Simulation summary

1. clean Al(111) single-crystal surface, ordered monolayer of the phosphonic acid C6H7O3P (R-PO(OH)2 → RPO3H* + ½ H2, R = phenyl), areal density 3.63 nm⁻², 1-molecule supercell: optB88-vdW on rev-vdW-DF2 geometries (remark: not checked against measurements; noisy by about 0.05 eV) work function of the bare surface 4.23 eV